Compound	Space group	System	Functional	Minimum interatomic distance r_min for W-W pairs [Å]	Shortest W–Mo distance [Å]	Minimum interatomic distance r_min for Mo-Mo pairs [Å]
Mo	Im-3m	randomly placed W atoms on Mo sites, 25.0 per 100 lattice sites	DFT (PBEsol)	2.71	2.70	2.70